Computed values

formula, space group, case, method, remark, highest Γ-point phonon frequency [cm^-1]
Sn4CuPd2, #166, -, HSE12, without LO-TO splitting, 211
Y3Au2In, P4/mmm, +2% biaxial strain in the (100) plane, hybrid DFT (HSE06), without LO-TO splitting, 159